Simulation summary

Compound; Space group; Method; Remark; Result
rhombohedral RbLaO2 (0001)/cubic Si (100) interface, coincidence cell 3; -; r²SCAN+rVV10; -; "work of separation 0.314 J/m2; shortest film–substrate distance 3.62 Å; potential step due to the interface dipole -3.55 eV"
monolayer ZrSe2 in contact with ZrTe2; -; r²SCAN+rVV10 with HSE06 band edges; this method failed a lab check: a barrier's change between two contacts, against spectra; "φBn 0.258 eV; φBp 0.784 eV"
tetragonal KAlF4 (001)/tetragonal SnO2 (100) interface; -; r²SCAN+rVV10; -; "work of separation 0.165 J/m2; shortest film–substrate distance 2.97 Å; potential step due to the interface dipole 0.0284 eV"
ScNiSn; Pnma; r²SCAN; -; "work of adhesion at the interface with Cu(111) calculated with the r2SCAN functional 2.06 J/m2; r²SCAN-calculated excess energy per unit area of the interface with Cu(111) 0.74 J/m2; wetting ratio with the copper (111) surface calculated using the r²SCAN meta-GGA 0.655"
cubic C (110) with a cubic SrF2 (111) overlayer; -; r²SCAN+rVV10 with HSE06 band edges; -; "valence-band offset (SrF2 minus C) -3.57 eV; conduction-band offset (SrF2 minus C) 0.192 eV"
orthorhombic Hf4C3O; Cmmm; r²SCAN; -; mean atomic volume 12.3 A^3/atom
cubic TiPtGe (110) with a monoclinic BaBiO3 (10-1) overlayer; -; r²SCAN+rVV10 with HSE06 band edges; -; "valence-band offset (BaBiO3 minus TiPtGe) -0.293 eV; conduction-band offset (BaBiO3 minus TiPtGe) -1.21 eV"
tetragonal ZrO2 (100) with a C-type Dy2O3 (110) overlayer; -; r²SCAN+rVV10 with HSE06 band edges; 4f levels left out; "valence-band offset (Dy2O3 minus ZrO2) -0.101 eV; conduction-band offset (Dy2O3 minus ZrO2) -0.301 eV"
rock-salt PbPo (100) with a tetragonal HgCdTe2 (001) [zincblende (100)] overlayer; -; r²SCAN+rVV10 with HSE06 band edges; -; "valence-band offset (HgCdTe2 minus PbPo) -0.616 eV; conduction-band offset (HgCdTe2 minus PbPo) -0.325 eV"
Aea2 Si2CN4(100) on Pna21 BeSiN2(010); -; r²SCAN+rVV10; -; "work of separation 2.28 J/m2; shortest film–substrate distance 1.72 Å; potential step due to the interface dipole -0.351 eV"
tetragonal GeO2 (100)/P-AuBr (001) interface; -; r²SCAN+rVV10; -; "work of separation 0.186 J/m2; shortest film–substrate distance 3.25 Å; potential step due to the interface dipole 0.576 eV"
P63/mmc MnAs(10-11) on Imm2 Cu2GeTe3(101); -; r²SCAN+rVV10; -; "work of separation 1.37 J/m2; shortest film–substrate distance 2.33 Å; junction contact potential -1.09 eV"
orthorhombic GeS (100)/hexagonal MoS2 (0001) interface; -; r²SCAN+rVV10; -; "work of separation 0.419 J/m2; shortest film–substrate distance 3.28 Å; potential step due to the interface dipole -0.138 eV"
R-3m RbNdS2(0001) on F-43m GaAs(111)B; -; r²SCAN+rVV10 with HSE06 band edges; 4f levels left out; "valence-band offset (RbNdS2 minus GaAs) -0.188 eV; conduction-band offset (RbNdS2 minus GaAs) 1.58 eV"
monolayer ZrS2 on NiSi2(111); -; r²SCAN+rVV10; -; "unrelaxed work of separation W_sep 1.04 J/m2; vertical distance between the monolayer and the surface 2.33 Å; WF of the contact 4.52 eV; ΔE_vac on adding the sheet 0.781 eV"
α-Al (100)/cubic Sc3InN (100) interface; -; r²SCAN+rVV10; -; "work of separation 2.28 J/m2; shortest film–substrate distance 2.05 Å; junction contact potential 0.993 eV"